Calculated properties

MgPb3SnTe5 (space group R3m)
functional: DFT-r2SCAN
lowest optical phonon at the zone centre (negative if imaginary): 30.64 cm⁻¹

Au₂N₂C₂SO (space group Pm, No. 6), +3% biaxial strain in the (001) plane
functional: PET-OMat-S+D3(BJ) (machine-learned potential)
lowest optical phonon at the zone centre (negative if imaginary): 65.61 cm⁻¹

ScAl₂N₃ (space group I-4m2, No. 119)
functional: PET-OMat-S (machine-learned potential)
lowest optical phonon at the zone centre (negative if imaginary): 214.9 cm⁻¹
mean lattice thermal conductivity at 300 K: 91.25 W/(m K)
lattice thermal conductivity across the c axis at 300 K: 111.6 W/(m K)
mean lattice thermal conductivity at 300 K with a single isotope of each element: 91.32 W/(m K)

Mg₄LaCd (space group P4/mmm, No. 123)
functional: HISS
lowest optical phonon at the zone centre (negative if imaginary): 63.18 cm⁻¹

LaYCd₂ (space group Fm-3m, No. 225)
functional: PET-OMat-S (machine-learned potential)
lowest optical phonon at the zone centre (negative if imaginary): 68.15 cm⁻¹

LaNi₂Ge₂ (space group I4/mmm, No. 139)
functional: HSE12
lowest optical phonon at the zone centre (negative if imaginary): 34.29 cm⁻¹

Al3GaC2O2 (space group Fmm2)
functional: DFT-PBEsol
lowest optical phonon at the zone centre (negative if imaginary): 169.2 cm⁻¹

1T-palladium diselenide, +2% uniaxial strain along [0001]
functional: DFT-PBEsol
lowest optical phonon at the zone centre (negative if imaginary): 113.6 cm⁻¹

HfNbSi₂CGe₃ (space group Cm, No. 8)
functional: MACE-MPA-0 (machine-learned potential)
lowest optical phonon at the zone centre (negative if imaginary): 45.56 cm⁻¹

germanium-III, +1.5% biaxial strain in the (001) plane
functional: DFT-PBEsol
lowest optical phonon at the zone centre (negative if imaginary): 50.56 cm⁻¹

SnSi₃ (space group P-3m1, No. 164), on the lattice of GeSi3
functional: PET-OMAD-S (machine-learned potential)
lowest optical phonon at the zone centre (negative if imaginary): 12.02 cm⁻¹

CsRbPb₂Br₆ (space group Pmn2₁, No. 31)
functional: DFT-PBEsol
lowest optical phonon at the zone centre (negative if imaginary): 18.66 cm⁻¹
mean electronic relative permittivity: 4.117
long-wavelength refractive index (mean over directions): 2.029

Rb₂TlRhF₆ (space group Fm-3m, No. 225)
functional: DFT-r2SCAN
lowest optical phonon at the zone centre (negative if imaginary): -70.00 cm⁻¹

lead selenide (space group P3m1, No. 156)
functional: r²SCAN+rVV10
lowest optical phonon at the zone centre (negative if imaginary): 119.9 cm⁻¹

K₂HgSe (space group Fm-3m, No. 225)
functional: vdW-DF2
lowest optical phonon at the zone centre (negative if imaginary): 72.54 cm⁻¹

ThOsH₆ (space group R-3m, No. 166), at 4 GPa
functional: DFT-HSE06
lowest optical phonon at the zone centre (negative if imaginary): 73.46 cm⁻¹